Simulation summary

RPBE predicts that hexagonal Ca$_6$NiCu$_5$As$_6$ (P$\bar{6}$2m, hexagonal) has a ΔE_C (RPBE) of 3.08 eV. r²SCAN predicts that monoclinic WAl$_3$(010) surface (C2/m, monoclinic) has an E$_{surf}$ of 1.21 J m-2. r²SCAN predicts that calcite-type AlBO$_3$ has a density ρ of 3.60 g cm⁻³ and an E$_{coh}$ per atom of 6.62 eV per atom. r²SCAN predicts that the (10-12) surface of Ti10Ge3Si3 (P-62m) has an E$_{surf}$ of 2.04 J m-2. r²SCAN gives monoclinic Cs$_8$USn$_7$I$_8$O$_{48}$ (C2, monoclinic) a density ρ of 4.79 g cm⁻³, an energy relative to competing phases of 71 meV per atom and an E$_{coh}$ per atom of 3.73 eV per atom. r²SCAN predicts that monoclinic Na$_2$Li$_2$ZnTeO$_6$ (C2/m, monoclinic) has a density ρ of 4.67 g cm⁻³, an energy relative to competing phases of 30 meV per atom and an E$_{coh}$ per atom of 3.93 eV per atom. HSE gives tetragonal Ba$_8$Ag$_2$SnTe$_5$ (I4/mmm, tetragonal) a calculated band-gap energy (incl. SOC) of 0.09 eV. r²SCAN+rVV10 gives Nb2O2F3 (C2/c) (remark: the magnetic order is undecided) a net magnetic moment μ of 0.00 Bohr magnetons per atom.